Computed values

Calculations on an In atom (neighbours O at 2.12, 2.14, 2.16, 2.18, 2.26 and 2.42 Å; nearest metal In at 3.16 Å; 4.45 Å from the defect) at an O vacancy (charge +1; the missing O was bonded to 1 In, 1 Ga and 1 Zn; nearest metals In at 1.8 Å, Zn at 2.1 Å, Ga at 2.8 Å, In at 3.0 Å and Ga at 3.3 Å) in low-density amorphous InGaZnO4 (5.24 g/cm³) with r2SCAN (remark: not checked against measurements; a learned potential made the glass; this method's Ga and In couplings were 30 to 70% too small in two measured radicals; the isotropic part lacks core polarization; this form is never the stable one in HSE06) yield a ¹¹⁵In isotropic hyperfine coupling constant of 84.2 MHz, a weakest principal hyperfine coupling to the indium-115 nucleus of 83.2 MHz, a ¹¹⁵In hyperfine interaction along the principal axis of second-strongest coupling of 83.6 MHz and a largest-magnitude principal value of the ¹¹⁵In hyperfine tensor of 85.9 MHz.
Calculations on an In atom (neighbours O at 2.19, 2.24, 2.24, 2.33 and 2.64 Å; H at 2.37 Å; nearest metal Ga at 2.86 Å; 2.2 Å from the defect) with the most spin in its sphere at an O vacancy holding one H (charge 0; as H on metal; the missing O was bonded to 2 In, 1 Ga and 1 Zn; nearest metals Zn at 1.9 Å, Ga at 2.0 Å, In at 2.1 Å, In at 2.2 Å and Ga at 3.7 Å) in amorphous indium gallium zinc oxide with an atomic ratio of In:Ga:Zn = 3:1:2 with HSE06 on r2SCAN geometries (remark: not checked against measurements; a learned potential made the glass; it may ionize in a larger cell; this method's Ga and In couplings were 30 to 70% too small in two measured radicals; the isotropic part lacks core polarization; this form is never the stable one in HSE06) yield a ¹¹⁵In isotropic hyperfine coupling constant of 6935 MHz, a weakest principal hyperfine coupling to the indium-115 nucleus of 6862 MHz, a ¹¹⁵In hyperfine interaction along the principal axis of second-strongest coupling of 6863 MHz and a largest-magnitude principal value of the ¹¹⁵In hyperfine tensor of 7079 MHz.
Calculations on an In atom (neighbours O at 2.14, 2.19, 2.21, 2.25 and 2.34 Å; nearest metal Ga at 3.04 Å; 2.11 Å from the defect) at an O vacancy (charge +1; the missing O was bonded to 1 In and 2 Ga; nearest metals Ga at 1.7 Å, In at 2.1 Å, Ga at 2.4 Å, Ga at 2.7 Å and Ga at 3.5 Å) in a-InGaO (In:Ga = 3:1) with HSE06 on r2SCAN geometries (remark: not checked against measurements; a learned potential made the glass; this method's Ga and In couplings were 30 to 70% too small in two measured radicals; the isotropic part lacks core polarization; this form is never the stable one in HSE06) yield a ¹¹⁵In isotropic hyperfine coupling constant of 1343 MHz, a weakest principal hyperfine coupling to the indium-115 nucleus of 1293 MHz, a ¹¹⁵In hyperfine interaction along the principal axis of second-strongest coupling of 1295 MHz and a largest-magnitude principal value of the ¹¹⁵In hyperfine tensor of 1442 MHz.
Calculations on an In atom (neighbours O at 2.08, 2.09, 2.15, 2.28 and 2.31 Å; H at 2.03 Å; nearest metal In at 3.05 Å; 2.03 Å from the defect) with the most spin in its sphere at an O vacancy holding two H (charge +1; as H2; the missing O was bonded to 2 In, 1 Ga and 1 Zn; nearest metals Zn at 2.3 Å, In at 2.3 Å, In at 2.5 Å, Ga at 2.5 Å and In at 3.3 Å) in amorphous indium gallium zinc oxide with an atomic ratio of In:Ga:Zn = 1:2:1 with HSE06 on r2SCAN geometries (remark: not checked against measurements; a learned potential made the glass; this method's Ga and In couplings were 30 to 70% too small in two measured radicals; the isotropic part lacks core polarization; this form is never the stable one in HSE06) yield a ¹¹⁵In isotropic hyperfine coupling constant of 1416 MHz, a weakest principal hyperfine coupling to the indium-115 nucleus of 1359 MHz, a ¹¹⁵In hyperfine interaction along the principal axis of second-strongest coupling of 1366 MHz and a largest-magnitude principal value of the ¹¹⁵In hyperfine tensor of 1522 MHz.
With LAK on r2SCAN geometries, we obtain for an In atom (neighbours O at 2.08, 2.09, 2.13, 2.27 and 2.33 Å; nearest metal Zn at 2.93 Å; 2.43 Å from the defect) at an O vacancy (charge +1; the missing O was bonded to 3 In and 1 Ga; nearest metals Ga at 1.8 Å, In at 2.4 Å, In at 2.4 Å, In at 2.5 Å and Ga at 3.6 Å) in amorphous indium gallium zinc oxide with an atomic ratio of In:Ga:Zn = 2:1:2 (remark: not checked against measurements; a learned potential made the glass; the isotropic part lacks core polarization; this form is never the stable one in HSE06) a ¹¹⁵In isotropic hyperfine coupling constant of -3.5 MHz, a weakest principal hyperfine coupling to the indium-115 nucleus of -9.0 MHz, a ¹¹⁵In hyperfine interaction along the principal axis of second-strongest coupling of 9.2 MHz and a largest-magnitude principal value of the ¹¹⁵In hyperfine tensor of -10.5 MHz.
With LAK on r2SCAN geometries, we obtain for an In atom (neighbours O at 2.13, 2.16, 2.16 and 2.25 Å; nearest metal In at 3.29 Å; 2.28 Å from the defect) with the most spin in its sphere at an O vacancy (charge +1; the missing O was bonded to 2 In and 1 Ga; nearest metals In at 2.3 Å, In at 2.4 Å, Ga at 2.9 Å, In at 3.0 Å and Zn at 3.4 Å) in amorphous indium gallium zinc oxide with an atomic ratio of In:Ga:Zn = 2:3:1 (remark: not checked against measurements; a learned potential made the glass; it may ionize in a larger cell; the isotropic part lacks core polarization; this form is never the stable one in HSE06) a ¹¹⁵In isotropic hyperfine coupling constant of 6049 MHz, a weakest principal hyperfine coupling to the indium-115 nucleus of 5981 MHz, a ¹¹⁵In hyperfine interaction along the principal axis of second-strongest coupling of 5993 MHz and a largest-magnitude principal value of the ¹¹⁵In hyperfine tensor of 6172 MHz.
Calculations on an In atom (neighbours O at 2.03, 2.06, 2.13 and 2.14 Å; nearest metal Zn at 3.12 Å; 2.73 Å from the defect) at an O vacancy (charge +1; the missing O was bonded to 3 In and 1 Zn; nearest metals Zn at 1.9 Å, In at 2.1 Å, In at 2.4 Å, In at 2.7 Å and Zn at 3.6 Å) in amorphous indium gallium zinc oxide with an atomic ratio of In:Ga:Zn = 1:1:2 with r2SCAN (remark: not checked against measurements; a learned potential made the glass; it may ionize in a larger cell; this method's Ga and In couplings were 30 to 70% too small in two measured radicals; the isotropic part lacks core polarization; this form is never the stable one in HSE06) yield a ¹¹⁵In isotropic hyperfine coupling constant of 161 MHz, a weakest principal hyperfine coupling to the indium-115 nucleus of 160 MHz, a ¹¹⁵In hyperfine interaction along the principal axis of second-strongest coupling of 161 MHz and a largest-magnitude principal value of the ¹¹⁵In hyperfine tensor of 163 MHz.
Calculations on an In atom (neighbours O at 2.07, 2.08, 2.12, 2.20 and 2.31 Å; nearest metal Zn at 2.89 Å; 4.87 Å from the defect) at an O vacancy (charge +1; the missing O was bonded to 1 In and 2 Ga; nearest metals Ga at 1.7 Å, In at 2.2 Å, Ga at 2.7 Å, In at 3.4 Å and Ga at 3.4 Å) in amorphous indium gallium zinc oxide with an atomic ratio of In:Ga:Zn = 1:4:1 with r2SCAN (remark: not checked against measurements; a learned potential made the glass; this method's Ga and In couplings were 30 to 70% too small in two measured radicals; the isotropic part lacks core polarization; this form is never the stable one in HSE06) yield a ¹¹⁵In isotropic hyperfine coupling constant of 88.0 MHz, a weakest principal hyperfine coupling to the indium-115 nucleus of 87.4 MHz, a ¹¹⁵In hyperfine interaction along the principal axis of second-strongest coupling of 87.5 MHz and a largest-magnitude principal value of the ¹¹⁵In hyperfine tensor of 89.1 MHz.
With LAK on r2SCAN geometries, we obtain for an In atom (neighbours O at 2.05, 2.14, 2.14 and 2.29 Å; nearest metal Ga at 3.18 Å; 1.88 Å from the defect) with the most spin in its sphere at an O vacancy (charge +1; the missing O was bonded to 3 In; nearest metals In at 1.9 Å, In at 2.2 Å, In at 2.3 Å, Ga at 3.0 Å and Zn at 3.1 Å) in amorphous In-Ga-Zn oxide (In:Ga:Zn = 4:2:3) (remark: not checked against measurements; a learned potential made the glass; it may ionize in a larger cell; the isotropic part lacks core polarization; this form is never the stable one in HSE06) a ¹¹⁵In isotropic hyperfine coupling constant of 2189 MHz, a weakest principal hyperfine coupling to the indium-115 nucleus of 2115 MHz, a ¹¹⁵In hyperfine interaction along the principal axis of second-strongest coupling of 2118 MHz and a largest-magnitude principal value of the ¹¹⁵In hyperfine tensor of 2335 MHz.
Calculations on an In atom (neighbours O at 2.05, 2.09, 2.12 and 2.17 Å; nearest metal Ga at 3.00 Å; 2.14 Å from the defect) with the most spin in its sphere at an O vacancy (charge +1; the missing O was bonded to 3 In and 1 Ga; nearest metals Ga at 2.1 Å, In at 2.1 Å, In at 2.3 Å, In at 2.5 Å and Ga at 3.3 Å) in a-InGaO (In:Ga = 1:1) with r2SCAN (remark: not checked against measurements; a learned potential made the glass; this method's Ga and In couplings were 30 to 70% too small in two measured radicals; the isotropic part lacks core polarization; this form is never the stable one in HSE06) yield a ¹¹⁵In isotropic hyperfine coupling constant of 2239 MHz, a weakest principal hyperfine coupling to the indium-115 nucleus of 2163 MHz, a ¹¹⁵In hyperfine interaction along the principal axis of second-strongest coupling of 2170 MHz and a largest-magnitude principal value of the ¹¹⁵In hyperfine tensor of 2383 MHz.
Calculations on an In atom (neighbours O at 2.08, 2.10, 2.16, 2.32 and 2.33 Å; nearest metal In at 3.21 Å; 2.06 Å from the defect) at an O vacancy (charge +1; the missing O was bonded to 3 In; nearest metals In at 1.9 Å, In at 2.1 Å, In at 2.3 Å, In at 3.4 Å and In at 3.4 Å) in amorphous In-Ga oxide (In:Ga = 2:1) with LAK on r2SCAN geometries (remark: not checked against measurements; a learned potential made the glass; the isotropic part lacks core polarization; this form is never the stable one in HSE06) yield a ¹¹⁵In isotropic hyperfine coupling constant of 581 MHz, a weakest principal hyperfine coupling to the indium-115 nucleus of 547 MHz, a ¹¹⁵In hyperfine interaction along the principal axis of second-strongest coupling of 550 MHz and a largest-magnitude principal value of the ¹¹⁵In hyperfine tensor of 645 MHz.
With HSE06 on r2SCAN geometries, we obtain for an In atom (neighbours O at 2.05, 2.13, 2.13, 2.14 and 2.33 Å; nearest metal Zn at 2.89 Å; 2.25 Å from the defect) at an O vacancy (charge +1; the missing O was bonded to 3 In and 1 Zn; nearest metals Zn at 1.9 Å, In at 2.1 Å, In at 2.2 Å, In at 2.8 Å and Zn at 3.0 Å) in amorphous indium gallium zinc oxide with an atomic ratio of In:Ga:Zn = 5:1:3 (remark: not checked against measurements; a learned potential made the glass; it may ionize in a larger cell; this method's Ga and In couplings were 30 to 70% too small in two measured radicals; the isotropic part lacks core polarization; this form is never the stable one in HSE06) a ¹¹⁵In isotropic hyperfine coupling constant of 169 MHz, a weakest principal hyperfine coupling to the indium-115 nucleus of 163 MHz, a ¹¹⁵In hyperfine interaction along the principal axis of second-strongest coupling of 164 MHz and a largest-magnitude principal value of the ¹¹⁵In hyperfine tensor of 181 MHz.
Calculations on an In atom (neighbours O at 2.13, 2.15, 2.16, 2.23, 2.30 and 2.35 Å; nearest metal Zn at 3.01 Å; 4.98 Å from the defect) at an O vacancy (charge +1; the missing O was bonded to 2 In and 2 Zn; nearest metals In at 1.7 Å, In at 2.1 Å, Zn at 2.4 Å, Zn at 2.7 Å and Zn at 2.9 Å) in amorphous In-Ga-Zn oxide (In:Ga:Zn = 5:1:6) with HSE06 on r2SCAN geometries (remark: not checked against measurements; a learned potential made the glass; it may ionize in a larger cell; this method's Ga and In couplings were 30 to 70% too small in two measured radicals; the isotropic part lacks core polarization; this form is never the stable one in HSE06) yield a ¹¹⁵In isotropic hyperfine coupling constant of 63.5 MHz, a weakest principal hyperfine coupling to the indium-115 nucleus of 61.4 MHz, a ¹¹⁵In hyperfine interaction along the principal axis of second-strongest coupling of 61.5 MHz and a largest-magnitude principal value of the ¹¹⁵In hyperfine tensor of 67.6 MHz.
Calculations on an In atom (neighbours O at 2.17, 2.18, 2.18, 2.23, 2.25 and 2.27 Å; nearest metal In at 3.08 Å; 4.69 Å from the defect) at an O vacancy (charge +1; the missing O was bonded to 3 In; nearest metals In at 2.0 Å, In at 2.2 Å, In at 2.3 Å, In at 3.1 Å and In at 3.6 Å) in amorphous indium gallium zinc oxide with an atomic ratio of In:Ga:Zn = 10:1:1 with r2SCAN (remark: not checked against measurements; a learned potential made the glass; it may ionize in a larger cell; this method's Ga and In couplings were 30 to 70% too small in two measured radicals; the isotropic part lacks core polarization; this form is never the stable one in HSE06) yield a ¹¹⁵In isotropic hyperfine coupling constant of 143 MHz, a weakest principal hyperfine coupling to the indium-115 nucleus of 142 MHz, a ¹¹⁵In hyperfine interaction along the principal axis of second-strongest coupling of 143 MHz and a largest-magnitude principal value of the ¹¹⁵In hyperfine tensor of 145 MHz.
With LAK on r2SCAN geometries, we obtain for an In atom (neighbours O at 2.08, 2.08, 2.14, 2.31 and 2.31 Å; nearest metal Zn at 3.17 Å; 4.2 Å from the defect) at an O vacancy (charge +1; the missing O was bonded to 2 In and 2 Zn; nearest metals In at 1.9 Å, In at 2.3 Å, Zn at 2.3 Å, Zn at 2.4 Å and Zn at 3.4 Å) in amorphous indium gallium zinc oxide with an atomic ratio of In:Ga:Zn = 1:3:2 (remark: not checked against measurements; a learned potential made the glass; the isotropic part lacks core polarization; this form is never the stable one in HSE06) a ¹¹⁵In isotropic hyperfine coupling constant of 369 MHz, a weakest principal hyperfine coupling to the indium-115 nucleus of 364 MHz, a ¹¹⁵In hyperfine interaction along the principal axis of second-strongest coupling of 364 MHz and a largest-magnitude principal value of the ¹¹⁵In hyperfine tensor of 379 MHz.
Calculations on an In atom (neighbours O at 2.09, 2.09, 2.10, 2.15 and 2.33 Å; nearest metal Zn at 3.11 Å; 4.37 Å from the defect) at an O vacancy (charge +1; the missing O was bonded to 4 In; nearest metals In at 1.9 Å, In at 2.0 Å, In at 2.5 Å, Zn at 2.9 Å and In at 3.0 Å) in a-InZnO (In:Zn = 1:2) with LAK on r2SCAN geometries (remark: not checked against measurements; a learned potential made the glass; it may ionize in a larger cell; the isotropic part lacks core polarization; this form is never the stable one in HSE06) yield a ¹¹⁵In isotropic hyperfine coupling constant of 25.2 MHz, a weakest principal hyperfine coupling to the indium-115 nucleus of 24.6 MHz, a ¹¹⁵In hyperfine interaction along the principal axis of second-strongest coupling of 24.8 MHz and a largest-magnitude principal value of the ¹¹⁵In hyperfine tensor of 26.1 MHz.